Simulation summary

Within r2SCAN+rVV10, the (001) surface of Ba3Al3N5 [P-1] (atoms: as cut) is found to have an ionization potential (semilocal DFT) of 4.73 eV and a semilocal electron affinity χ = E_vac − EC of 2.67 eV.

The (100) face of orthorhombic lanthanum scandium oxide (against: SiC) was studied in DFT-r2SCAN, where its ionization potential (semilocal DFT) equals 6.19 eV and its semilocal electron affinity χ = E_vac − EC equals 1.69 eV.